Within HSE06 ΔSCF on r²SCAN geometries, a Ga atom (neighbours O at 1.82, 1.84 and 1.86 Å; H at 1.60 Å; nearest metal Ga at 3.09 Å; 1.6 Å from the defect) at an O vacancy holding one H (charge +1; as H on metal; the missing O was bonded to 2 In and 1 Ga; nearest metals Ga at 1.8 Å, In at 2.3 Å, In at 2.4 Å, Ga at 3.3 Å and In at 3.4 Å) in amorphous InGaZnO4 with a low mass density of 5.24 g cm⁻³ (remark: not checked against measurements; a learned potential made the glass; without the cell's charged background, about 0.2 eV higher per unit of positive charge) is found to have a core-level Ga 2p binding-energy shift (relative to its element's mean in the defect-free film) of 0.02 eV.
Within HSE06 ΔSCF on r²SCAN geometries, carbon replacing oxygen (C_O) in beta-Ga2O3 (C2/m) (charge +4, on the O site with 3 Ga at 1.84 to 1.94 Å, atom: Ga with 4 O at 1.84 to 2.36 Å and 1 Ga at 2.55 Å, 1.1 Å from the defect) (remark: such values missed their lab check, which had only other elements) is found to have a core-level Ga 2p binding-energy shift (relative to the same site in the perfect crystal) of 1.79 eV and a core-level Ga 2p binding-energy shift (relative to the mean over Ga's sites in the perfect crystal) of 1.83 eV.